Simulation summary

- TaMo3 (Immm): DFT-LDA density of states within about 0.2 eV of the Fermi energy 0.478 states/eV per atom, average Fermi velocity 7.510 10⁵ m/s